Calculated properties

With r²SCAN, we obtain for a missing Si atom near the SiO2/4H-SiC(11-20) interface (5.3 Å into the 4H-SiC from interface 1, at a site bonded to 4 C, Fermi level at the VBM of 4H-SiC, against Si) (remark: one site in one model; the defect moves or rebonds away from this site; not checked against measurements) a formation energy (charge +2) of 4.83 eV, a formation energy (charge +1) of 5.74 eV and a formation energy (charge 0) of 7.37 eV.
Calculations on CH2C(O)O adsorbed on Ir(100) with rev-vdW-DF2 (remark: this method missed its lab check) yield a formation energy (against CH4(g), H2O(g) and H2(g)) of 1.77 eV.
With optB88-vdW//rev-vdW-DF2, we obtain for CHCHNCH adsorbed on Al-terminated NiAl(100) (remark: the same calculation in rev-vdW-DF2 missed its lab check) a formation energy (against CH4(g), NH3(g) and H2(g)) of 2.58 eV.
Calculations on CH3O adsorbed on a (0001) ruthenium surface already carrying 2.5 acetylacetonate groups per square nanometer (1.59 nm² cell, acac: acetylacetonate) with r2SCAN+rVV10//rev-vdW-DF2 (remark: the same calculation in rev-vdW-DF2 missed its lab check on clean surfaces) yield a formation energy (against CH4(g), H2O(g) and H2(g)) of 0.51 eV.
With rev-vdW-DF2, we obtain for atomic H adsorbed on Si-terminated Mo3Si(110) precovered with 7.4 CH3 per nm² (1.35 nm² cell) (remark: this method missed its lab check on clean surfaces; the layer rearranges into a lower form than its reference) a formation energy (against H2(g)) of -0.25 eV and a change in adsorption energy from the clean surface (positive if weaker) of -0.16 eV.
With rev-vdW-DF2, we obtain for the CHCHC/Rh(100) adsorption system (remark: this method missed its lab check) a formation energy (against CH4(g) and H2(g)) of 2.97 eV.
With HSE06, we obtain for interstitial O near the interface of HfO2 on Si(001) (0.7 Å into the Si from interface 1, the upper (001) face of Si against HfO2, bonded to 2 Si at charge 0, bonded to 1 Hf + 2 Si at charge -2, Fermi level at the VBM of Si, against O2 molecules) (remark: one site in one model; not converged with the cell's size; not checked against measurements) a formation energy (charge -1) of -1.48 eV.
Calculations on low-density amorphous InGaZnO4 (mass density 5.24 g/cm³) containing an O_i defect (at a site where it rests at charge 0 as a peroxide ion, with O bonded to Zn at 1.96 Å, Zn at 2.10 Å, In at 2.23 Å, and O bonded to Zn at 2.01 Å, In at 2.32 Å, Fermi level at the conduction band minimum, against ½O2) with HISS (remark: a learned potential made the glass; not checked against measurements, and a related check on crystals missed; one site in one model; a lower form exists) yield a formation energy (charge -2) of -1.92 eV.
Calculations on interstitial H close to the interface of Al2O3 on the In-terminated (001) surface of InAs (0.1 Å into the amorphous Al2O3 from interface 2, the lower cation-terminated (001) face of InAs against Al2O3, bonded to 1 O at charge +1, bonded to 1 O at charge -1, Fermi level at the VBM of InAs, against H2 molecules) with r²SCAN (remark: one site in one model; includes a wider rearrangement of the stack; the H stays a proton, with its electrons on the stack's own atoms; a charge may be bound only by the small cell; not checked against measurements) yield a formation energy (charge 0) of -0.76 eV.
Calculations on extra O atom at an interstitial site near the amorphous ZrO2/amorphous Al2O3 interface (4.3 Å into the amorphous ZrO2 from interface 1, bonded to 1 O + 2 Zr at charge +2, bonded to 3 Zr at charge -2, Fermi level at the VBM of amorphous ZrO2, against O2 molecules) with HISS (remark: one site in one model; not checked against measurements) yield a formation energy (charge 0) of 0.44 eV and a formation energy (charge -1) of 3.64 eV.
Calculations on Al(CH3CH(CH2)CH3)Cl adsorbed on Al-terminated D023-ZrAl3(110) with rev-vdW-DF2 (remark: this method missed its lab check) yield a formation energy (against Al(s), CH4(g), HCl(g) and H2(g)) of 0.11 eV.
With HSE06 (relaxed in HSE06), we obtain for F_i defect in amorphous Ga-Zn oxide, cation ratio Ga:Zn = 1:1 (site where it relaxes to a fluoride ion in charge state -1, F coordinated to two Zn atoms at 1.94 and 1.99 Å, EF at the CBM, relative to ½F2) (remark: a learned potential made the glass; not checked against measurements; one site in one model; includes a lasting rearrangement of the glass) a formation energy (charge -1) of -3.73 eV.
With HISS, we obtain for interstitial O near the interface of nitrided SiO2 on Si(110) (0.4 Å into the amorphous SiO2 from interface 2, bonded to 2 Si at charge 0, Fermi level at the VBM of Si, against O2 molecules) (remark: one site in one model; the defect moves or rebonds away from this site; not checked against measurements) a formation energy (charge 0) of -4.21 eV.
With rev-vdW-DF2, we obtain for CHCHCHCHC/C54-TiSi2(131) (Si/Ti-terminated, axis convention a < b < c) (remark: this method missed its lab check) a formation energy (against CH4(g) and H2(g)) of 4.67 eV.
With r²SCAN, we obtain for an H interstitial near where Al2SiO5 meets the (0001) face of GaN (2.5 Å into the amorphous Al2SiO5 from interface 1, the Ga face, (0001), of GaN against Al2SiO5, bonded to 1 O at charge +1, bonded to 1 Al + 1 Si at charge -1, Fermi level at the VBM of GaN, against H2 molecules) (remark: one site in one model; not checked against measurements) a formation energy (charge +1) of -1.99 eV and a formation energy (charge 0) of 2.50 eV.
With r2SCAN+rVV10//rev-vdW-DF2, we obtain for AlH(CH3)2Cl on Al/Ru-terminated RuAl(110) (remark: the same calculation in rev-vdW-DF2 missed its lab check; some starts fell apart, so it may be short-lived; the slab's lower magnetic state isn't used) a formation energy (against Al(s), CH4(g), HCl(g) and H2(g)) of -2.27 eV.